DFT results

GGA-PBEsol predicts that La3Zn2Ga (P4/mmm) (-1.5% biaxial strain in the (100) plane) has a lowest optical phonon at the zone centre (negative if imaginary) of 61.07 cm⁻¹.
DFT-LDA gives Ba2TiPtO6 (#225) a lowest optical phonon at the zone centre (negative if imaginary) of 134.9 cm⁻¹.
BEEF-vdW predicts that LaTi2Ni (P4/mmm) (on the lattice of LaSc2Ni) has a lowest optical phonon at the zone centre (negative if imaginary) of 26.44 cm⁻¹.
GGA-PBEsol predicts that RbAsCl3F (#1) (-3% (001) biaxial strain) has a lowest optical phonon at the zone centre (negative if imaginary) of 50.95 cm⁻¹, a mean electronic relative permittivity of 2.838 and a long-wavelength refractive index (mean over directions) of 1.685.